Computed values

Compound  Symmetry  System  Functional  Mean transverse normal strain [%]
hexagonal HfSiC<sub>2</sub>  P6<sub>3</sub>mc, #186  under uniaxial strain of +3% in the [11-20] direction  PBEsol  -0.893
In2GaAlO6  P-6m2  +1.5% uniaxial strain along [0001]  PBEsol  -0.434
double perovskite Sr<sub>2</sub>MgWO<sub>6</sub>  I4/m, #87  under uniaxial strain of +0.8% in the [001] direction  PBEsol  -0.234
tetragonal MgCdTe<sub>2</sub> (magnesium cadmium telluride)  P4/mmm, #123  under uniaxial strain of -0.5% in the [001] direction  LDA  0.129
trigonal B<sub>3</sub>As<sub>2</sub>Sb  P3m1, #156  under uniaxial strain of -2.4% in the [0001] direction  PBEsol  0.334
tetragonal Zn<sub>5</sub>Se<sub>2</sub>Te<sub>3</sub>  I-4m2, #119  under uniaxial strain of +1.5% in the [001] direction  PBE  -0.504
gamma-InSe  R3m  -3% uniaxial strain along [0001]  PBE+D3(BJ)  0.587
SiGe11  P3m1  +0.75% uniaxial strain along [11-20]  PBE  -0.124
WC-type MoN  P-6m2, #187  under uniaxial strain of +1% in the [1-100] direction  PBEsol  -0.216
wurtzite ZnO  P6<sub>3</sub>mc, #186  under uniaxial strain of +1% in the [0001] direction  PBE  -0.313
tetragonal Ca-Hf-Ag-Sn compound CaHfAg<sub>2</sub>Sn<sub>4</sub>  P4/mmm, #123  under uniaxial strain of -0.5% in the [110] direction  PBEsol  0.135
rhombohedral perovskite LaGaO<sub>3</sub>  -  under uniaxial strain of +0.75% in the [0001] direction  PBE  -0.166
trigonal TiSnSe<sub>4</sub> (titanium tin selenide)  P3m1, #156  under uniaxial strain of +0.75% in the [0001] direction  PBE+D3(BJ)  -0.088
WNbS3Te  P-6m2  -1.6% uniaxial strain along [11-20]  PBE+D3(BJ)  0.369
K2LiOs2O6  R-3  -1.6% uniaxial strain along [0001]  PBE  0.220
tetragonal BaMoS<sub>4</sub> (barium molybdenum sulfide)  I4<sub>1</sub>/a, #88  under uniaxial strain of -1% in the [001] direction  r²SCAN  0.340
trigonal TaVN<sub>2</sub> (tantalum vanadium nitride)  P3m1, #156  under uniaxial strain of -1% in the [0001] direction  r²SCAN  0.225
hexagonal TaNb<sub>3</sub>N<sub>4</sub> (tantalum niobium nitride)  P-6m2, #187  under uniaxial strain of -1.5% in the [0001] direction  PBEsol  0.276
rhombohedral Ga<sub>2</sub>Al<sub>5</sub>P<sub>2</sub>As<sub>5</sub>  R3m, #160  under uniaxial strain of -4.5% in the [1-100] direction  PBE  1.143
tetragonal Zr-Al compound ZrAl  P4/mmm, #123  under uniaxial strain of -1.6% in the [001] direction  r²SCAN  0.510
ZnCd3Se4  I-42m  -1.6% uniaxial strain along [110]  PBE+D3(BJ)  0.747
hexagonal Nd-Fe-Ni compound NdFeNi<sub>4</sub>  P-6m2, #187  under uniaxial strain of -1.2% in the [0001] direction  PBEsol  0.567
HfNbO4  P-4m2  +2% uniaxial strain along [001]  PBEsol  -0.216
tetragonal Hf<sub>3</sub>ZrO<sub>8</sub> (hafnium zirconium oxide)  P-42m, #111  under uniaxial strain of +0.5% in the [001] direction  PBE  -0.048
W6ZnSiSe6  P-6  +2.25% uniaxial strain along [0001]  PBE  -0.654
rhombohedral Ga<sub>2</sub>LuAlO<sub>6</sub> (gallium lutetium aluminum oxide)  R3, #146  under uniaxial strain of +1% in the [0001] direction  PBE  -0.188
tetragonal Ir-Rh-Sn compound IrRh<sub>2</sub>Sn  I4/mmm, #139  under uniaxial strain of +2.4% in the [001] direction  r²SCAN  -0.783
HfTiZr2O8  I-42m  -0.75% uniaxial strain along [001]  r²SCAN  0.127
WMo3Se2Te6  P3m1  -1.5% uniaxial strain along [1-100]  rev-vdW-DF2  0.310
wurtzite BP  -  under uniaxial strain of +1.5% in the [11-20] direction  PBE  -0.135
CoRuAl2  P4/mmm  -1.5% uniaxial strain along [001]  PBEsol  0.465
trigonal Pt<sub>3</sub>S<sub>2</sub>Se<sub>4</sub>  P-3m1, #164  under uniaxial strain of +1.5% in the [11-20] direction  PBE+D3(BJ)  -0.585